According to transition-state theory on rev-vdW-DF2//r2SCAN+rVV10, the reaction [C4H9O3P]H* + MoCl5 → [C4H9O3P]MoCl4* + HCl at a full inhibitor layer of butylphosphonic acid (bound by BuPO3H2 + OH* → PC4H10O3* + H2O; 3.4 per nm²) on amorphous SiO2 surface with an OH density of 4.1 nm⁻² (A = 1.45 nm², P = 10 Pa) (remark: not checked against measurements; a chelated product may be lower; one patch of a glass that a learned potential made; the slab has a lower form; with estimated vibrations) has an Arrhenius desorption energy E_des of the gaseous product, T = 400 °C of 0.69 eV and a log10 k in s⁻¹ for the product desorption step at 400 °C of 11.1.

At the transition-state theory on ωB97M-V//r2SCAN+rVV10 level, the reaction NH2* + FC6H4NH2 → C6H5FN* + NH3 on amorphous Si3N4 film surface with NH2 and NH site densities of 4.3 and 4.3 nm⁻², respectively (A = 1.16 nm², P = 10 Pa) (remark: not checked against measurements; its edge-sharing tetrahedra may be unusually reactive; one patch of a glass that a learned potential made; the slab has a lower form; with estimated vibrations) shows an Arrhenius desorption energy E_des of the gaseous product, T = 250 °C of 0.48 eV and a log10 k in s⁻¹ for the product desorption step at 250 °C of 11.6.